We ran WC on a neutral Sb vacancy in Sr2SbCl (space group P3m1) (36-atom cell, from the pure elements) (remark: doubtful) and found that its E$_{f}$ is 3.99 eV.
When a neutral $\mathrm{V_{In}}$ center (site 1 of 3) in In$_{7}$PAs$_{6}$ (space group R3, No. 146) (28-atom supercell, elemental reference states) is calculated with r²SCAN, the E$_{f}$ is 4.22 eV.
We ran GGA-PBE on a neutral Al vacancy (next to 8 Al, 2 Mo and 2 Ti) in TiMoAl6 (space group C2/m) (24-atom cell, from the pure elements) and found that its E$_{f}$ is 1.73 eV.
When a neutral $\mathrm{In_{Ga}}$ center (6-fold site) in InGaO$_{3}$ (space group Cm, No. 8) (30-atom supercell, elemental reference states) is calculated with GGA-PBE (remark: doubtful: it includes the strain energy of another functional's geometry), the E$_{f}$ is 0.96 eV.
When a neutral N vacancy (site 2 of 4) in TiMoN2 (space group P3m1) (32-atom cell, from the pure elements) is calculated with r²SCAN, the E$_{f}$ is 2.04 eV.
We ran SevenNet-l3i5 (machine-learned potential) on a neutral $\mathrm{Li_{i}}$ center in lanthanum tantalate (LaTaO$_{4}$) (space group C2/c, No. 15) (24-atom supercell, elemental reference states) and found that its E$_{f}$ is 0.79 eV.
When a neutral $\mathrm{V_{F}}$ center (next to 6 Cs) in ordered Cs$_{0.75}$Rb$_{0.25}$F (space group Pm$\bar{3}$m, No. 221) (32-atom supercell, elemental reference states) is calculated with GGA-PBEsol, the E$_{f}$ is 6.01 eV.
We ran GGA-PBEsol on a neutral Mo-on-W antisite (site 2 of 2) in W2MoN3 (space group Amm2) (30-atom cell, from the pure elements) and found that its E$_{f}$ is -0.54 eV.
We ran PET-MAD-S 1.6 (machine-learned potential) on a neutral $\mathrm{V_{Ge}}$ center in ordered Si$_{0.875}$Ge$_{0.125}$ (space group Cm, No. 8) (32-atom supercell, Si-rich conditions) and found that its E$_{f}$ is 3.55 eV.
When a neutral $\mathrm{V_{Si}}$ center in zinc-blende Si$_{0.5}$Ge$_{0.5}$ (32-atom supercell, Si-rich conditions) is calculated with GGA-PBE (remark: doubtful), the E$_{f}$ is 2.73 eV.
When a neutral $\mathrm{V_{Mn}}$ center in spinel Sc$_{2}$MnSe$_{4}$ (28-atom supercell, elemental reference states) is calculated with SevenNet-l3i5 (machine-learned potential), the E$_{f}$ is 1.46 eV.
We ran GGA-PBEsol on a neutral $\mathrm{Zr_{Ti}}$ center in ZrTi$_{2}$N$_{3}$ (space group P$\bar{3}$m1, No. 164) (24-atom supercell, elemental reference states) and found that its E$_{f}$ is 0.25 eV.